| Compound | Symmetry | System | Method | Remark | Result |
|---|---|---|---|---|---|
| Ti5Se4 | I4/m | neutral interstitial titanium (Ti_i), 27-atom supercell, Ti-rich conditions | DFT (PBE) | - | formation energy E_f 0.9 eV |
| MgFeF4 (100) | Cmmm | 13.4 Å thick film | DFT (PBEsol) | - | average nearest-neighbor distance 1.979 angstrom; vertical distance between the film's topmost and bottommost nuclei 12.79 angstrom; smallest interatomic separation 1.878 angstrom |
| Ag2PdH4 | I4/mmm | - | DFT (PBE) | doubtful: the cell is unstable against strain in DFT | stiffness matrix element C11 114.8 GPa; stiffness matrix element C12 21.53 GPa; stiffness matrix element C13 38.98 GPa; stiffness matrix element C33 118.3 GPa; stiffness matrix element C44 -30.95 GPa |
| Ag2Se | Cmcm | (100) surface, 4.6 Å film | HSE06@PBE | - | electron affinity χ 3.5 eV |
| YV6Sn6 | P6/mmm | - | DFT (PBE) | - | average DOS within approximately ±0.4 eV of the Fermi level 0.687 states/eV per atom |
| PtCu5 (100) | C2/m | 15.7 Å thick film | AM05 | doubtful: it includes the strain energy of another functional's geometry | surface energy σ 2.0 J/m² |
| Sn2ZnO3 | - | ultrathin sheet | DFT (PBE) | - | theoretical largest energy gap near the Fermi level 2.301 eV; theoretical energy gap between occupied and unoccupied states 2.301 eV |
| ordered CdSe0.5Te0.5 (11-20) | R3m | 11.1 Å thick film | DFT (PBEsol) | - | theoretical min. direct gap 1.155 eV |
| GaSe | - | neutral gallium antisite on the selenium site (GaSe) in a sheet, cell size N_atoms = 32 | HSE06 hybrid DFT | doubtful | VBM depth below vacuum 5.2 eV |
| Zn2Ni2TiSiO8 | Imm2 | - | PBE+U | - | maximum spin magnetic moment on a single atom 1.792 μB |
| ordered In0.25Ga0.25Al0.5N | P3m1 | - | DFT (PBE) | - | theoretical largest energy gap near the Fermi level 1.036 eV; theoretical energy gap between occupied and unoccupied states 1.036 eV |
| LaBr2Cl | Pm | - | optB86b-vdW | - | theoretical largest energy gap near the Fermi level 3.136 eV; theoretical energy gap between occupied and unoccupied states 3.136 eV |